DFT results

When Ti3Mn (Cmmm) is calculated with PET-OMat-S (machine-learned potential), the heat of formation is 0.0 eV/atom.